[HISS+SOC] AlPt2Sc3 (Immm, no. 71), (100) surface, thickness t = 3.5 Å (remark: doubtful: it includes the strain energy of another functional's geometry): surface energy per unit area = 1.42 J m-2
[HSE06 hybrid DFT] In3Pd2 (P-3m1, no. 164), lithium-for-indium substitution (6-fold site), substituted fraction x = 1/18 (remark: doubtful): substitutional energy = -0.11 eV
[HSE06 hybrid DFT] Pd5CrP (P4/mmm, no. 123), neutral phosphorus-on-chromium antisite, 28 atoms/cell: near-Fermi-level density of states (DOS, window half-width ≈ 0.4 eV) = 0.283 states/eV per atom, DOS spin polarization near E_F = 40.91 %, net spin magnetization integrated over the cell = 11.89 μ_B, largest single-site spin moment (m_max) = 3.845 μ_B
[HSE06+D3(BJ)] ordered In0.625Ga0.375Se0.5S0.5 (P1, no. 1), neutral selenium vacancy defect (site 4 of 4), 32 atoms/cell: calculated widest band gap in the vicinity of the Fermi level = 1.132 eV, calculated E_gap (HOMO-LUMO) = 1.132 eV
[rVV10] ZnPbTe2 (P3m1, no. 156), sheet, 2-layer stack: m_e* = 0.07 m₀
[DFT (PBEsol)] Al2NiRu (P4/mmm, no. 123): volume per atom = 12.5 Å^3/atom
[DFT (PBEsol)] AgKF5, (100) film, slab thickness of about 13 Å, indexed in the ordered cell, F atoms nearest the surface replaced with Cl: near-Fermi-level density of states (DOS, window half-width ≈ 0.2 eV) = 0.316 states/eV per atom
[r2SCAN meta-GGA] NiRh3 (Pm-3m, no. 221), (111) surface, thickness t = 8.6 Å (remark: doubtful): workfunction = 5.08 eV